formula & system & method & remark & result \\
\hline
bare Cu(111) & F atom (in F5Mo; bonded to Mo, and to Cu of the surface; F-Mo 1.94 Å, F-surface Cu 2.14 Å; one of 2 alike) of the adsorbed product of the step MoF6 → MoF5* + F*, coverage 1.14 per nm² & RPBE ΔSCF on r2SCAN+rVV10 geometries & its lab check passed, but had no case like this; may be in another magnetic state; the product may have lower forms & F 1s binding energy (referenced to the Fermi level, calibrated to one measured line) 683.54 eV \\
hydroxylated (0001) surface of hexagonal La$_{2}$O$_{3}$ with 10.0 OH groups per nm² & F atom (in F5W; bonded to W; F-W 1.87 Å) of the adsorbed product of the step O-H* + WF6 → O-WF5* + HF, coverage 0.83 per nm² & PBEsol ΔSCF on r2SCAN+rVV10 geometries & its lab check passed, but had no case like this; one of several forms of this termination; the surface is metastable, as it has a lower form; the product may have lower forms; a little less sure, as it converged slowly & E$_{B}$(F 1s) (adsorbate-free surface E$_{vac}$ = 0, calibrated to one experimental line) 688.40 eV \\
clean (001)-oriented monoclinic HfO$_{2}$ surface & F atom (in F4Mo; bonded to Mo, and to 2 Hf of the surface) of reacted MoF6 (split into F4Mo (on Hf and O) and 2 × F (on Hf)), coverage 0.95 per nm² & HSE06 ΔSCF on r2SCAN+rVV10 geometries & its lab check passed, but had no case like this; the surface is metastable, as it has a lower form; other products may be lower & E$_{B}$(F 1s) (adsorbate-free surface E$_{vac}$ = 0, calibrated to one experimental line) 691.55 eV \\
bare Mo(110) & F atom (bonded to Si, and to Mo of the surface) of intact adsorbed SiMe3F, coverage 0.89 per nm² & PBEsol ΔSCF on r2SCAN+rVV10 geometries & its lab check passed, but had no case like this; at best metastable, as a reacted form is lower & F 1s binding energy (referenced to the Fermi level, calibrated to one measured line) 686.45 eV \\